Within r2SCAN meta-GGA, ordered Cd0.8Hg0.2Se0.2Te0.8 (I-4) is found to have a ΔH_f of -0.52 eV per atom.

Within r2SCAN+D3(BJ), RbAg2Cl3 (Immm) is found to have a ΔH_f of -1.19 eV per atom.

Within DFT (PBEsol), La3AlO (Cmcm) is found to have a ΔH_f of -1.28 eV per atom.

RhPoAt (C2/m) was studied in rev-vdW-DF2 (remark: doubtful: it includes the strain energy of another functional's geometry), where its ΔH_f equals -0.14 eV per atom.